Simulation summary

Crystal & Space group & System & Method & Result \\
\hline
rhombohedral Al4 Rh3 & R$\bar{3}$m & neutral Al-site vacancy (VAl) (13-fold site), 28-atom cell & HISS & electronic DOS in a window of about ±0.4 eV centered on the Fermi energy 0.351 states/eV per atom \\
Y2RhSi2 & P4/mbm & (100) surface, 6.5 Å film & GGA-PBEsol & work function Φ 3.51 eV \\
Y2FeGa6 & - & (111) film, about 15 Å thick (on the ordered crystal's own axes) & r²SCAN & net magnetization 0.25 μB/atom \\
tetragonal Au4 Ni1 Zn3(110) surface & P4/mmm & 11.1 Å film & r²SCAN & work function Φ 4.86 eV \\